Computed values

Compound  Symmetry  Theory  Result
PtAu2In2Bi2  C2/m  r2SCAN+rVV10  Pt-site Vzz -10.4 ×10²¹ V/m²; η of the EFG at Pt 0.53; Au-site Vzz -18.9 ×10²¹ V/m²; η of the EFG at Au 0.34; abs(CQ) for Au 250 MHz; Au NQR frequency ν_NQR (highest line) 128 MHz
MgRhIr2  Imm2  r²SCAN  Ir-site Vzz 7.19 ×10²¹ V/m²; η of the EFG at Ir 0.82; abs(CQ) for Ir 142 MHz; Ir NQR frequency ν_NQR (highest line) 78.4 MHz